First-principles data

At the optB88-vdW level, the (1 0 1) facet of BaIr2As2 (barium iridium arsenide) (I4/mmm, no. 139) (slab thickness = 15.4 Å) (remark: doubtful: it includes the strain energy of another functional's geometry) shows a surface energy σ of 1.08 J/m^2. At the PET-OMAD-S (machine-learned potential) level, the (1 1 0) facet of Ag4SnSb (silver tin antimonide) (P4/mmm, no. 123) (slab thickness = 7.8 Å) shows a surface energy σ of 0.48 J/m^2. According to DFT-HSE06, lead replacing indium in intermetallic Yb2Pd2In (P4/mbm, no. 127) (1/6 substitution) (remark: doubtful) has a density of states N(E) averaged over approximately EF ± 0.4 eV of 0.390 states/eV per atom. According to TM, a neutral tantalum-on-indium antisite defect in Mn2InTaO6 (manganese indium tantalum oxide) (R3, no. 146) (40-atom simulation cell) (remark: doubtful) has a total spin moment ms of the cell of 8 μB and a largest atomic spin magnetic moment of 4.381 μB. At the r2SCAN+D3(BJ)-ATM level, the (0 1 0) facet of Ag2AuGaF6 (silver gold gallium fluoride) (C2/m, no. 12) (slab thickness = 12.8 Å) shows an ionization potential (IP) of 6.71 eV. At the DFT-r2SCAN level, the (1 1 0) facet of intermetallic Ru4IrNiAl4 (P4mm, no. 99) (slab thickness = 8.3 Å) shows a calculated Eg of 0.00 eV. At the DFT-r2SCAN level, a neutral Cu-on-Ru antisite (site 2 of 2) in Ru2IrCuAl4 (P4/mmm) (32-atom cell) shows a density of states N(E) averaged over approximately EF ± 0.4 eV of 0.303 states/eV per atom. According to DFT-HSE06, Pd substituting for Au (site 1 of 5) in Au5In9Sn (Cm) (1 in 15) has a ΔE_sub of -0.81 eV. At the BLYP level, a (10-10)-cut slab of intermetallic MnNi5 (approximately 7 Å in thickness, {11-20}-oriented in the parent hexagonal frame, platinum in place of the outermost nickel) shows a magnetic moment of 0.89 μ_B/atom. At the DFT-HSE06 level, ordered Ca5N2Se0.5S1.5 (P1, no. 1) shows a mean nearest-neighbour (NN) distance of sulfur for a coordination number of 7 of 2.902 angstrom. At the DFT (LDA) level, the (10-10) surface of Zr3IrNi2Zn3 (P-62m) (18.3 Å film) (remark: doubtful: it includes the strain energy of another functional's geometry) shows a surface energy σ of 2.52 J/m^2. According to DFT-PBEsol, the (1 0 0) facet of intermetallic Au5Ag2Cu (I4/mmm, no. 139) (slab thickness = 4.0 Å) has a surface energy σ of 1.27 J/m^2. At the HISS level, the (11-20) facet of MgLuAlO4 (magnesium lutetium aluminum oxide) (R3m, no. 160) (slab thickness = 5.0 Å) shows a calculated Eg of 5.28 eV. According to DFT-PBEsol, a neutral Zn vacancy (site 2 of 5) in CdZn7Se2Te6 (Pmm2) (32-atom cell, from the pure elements) has a formation energy E_f of 2.12 eV. At the r2SCAN+SOC level, the (110) surface of Ba3Ca (P4/mmm) (13.5 Å film) shows a density of states N(E) averaged over approximately EF ± 0.2 eV of 1.512 states/eV per atom. At the DFT-HSE06 level, a (110)-cut slab of intermetallic MgYAuCu (~7 Å thick, outermost Au replaced by Pd) (remark: doubtful) shows a density of states N(E) averaged over approximately EF ± 0.2 eV of 0.550 states/eV per atom.